Calculated properties

Within transition-state theory on rev-vdW-DF2//r2SCAN+rVV10 (no better than guessing on published processes), the initial uptake of MoF6 with no inhibitor on bare Mo(110) versus amorphous HfO2 with 6.7 F per nm² (precursor pressure of 10 Pa) (remark: this method missed its lab check on sticking probabilities; first steps on ideal surfaces, not a film's selectivity; one patch of a glass that a learned potential made; the limits are for a further step that takes 1 s or no time; the slab has a lower form; this approach missed its lab check on selectivity; uptake on Mo(110) may be too high) is found to have a lower limit of log10 of the uptake rate on Mo(110) over that on fluorinated HfO2 (400 °C) of 0.0, a lower limit of log10 of the uptake rate on Mo(110) over that on fluorinated HfO2 (550 °C) of 0.1, a upper limit of log10 of the uptake rate on Mo(110) over that on fluorinated HfO2 (400 °C) of 3.5 and a upper limit of log10 of the uptake rate on Mo(110) over that on fluorinated HfO2 (550 °C) of 5.8.